{"formula": "orthorhombic ordered Sr1.5Ca1.5AuZn0.5Hg0.5", "sg": "Amm2", "xc": "DFT-PBEsol", "mean interatomic distance between zinc and its 9 nearest neighbouring atoms [angstrom]": 3.289}